Computed values

crystal; symmetry; case; functional; result
cubic CdAs; F-43m; -; PET-MAD-S 1.6 (machine-learned potential); mean atomic volume 27.6 Å^3/atom
orthorhombic In₄Al₂As₃Sb₃; Amm2; pressure: 3 GPa; r²SCAN; density of states within about 0.4 eV of the Fermi energy 0.285 states/eV per atom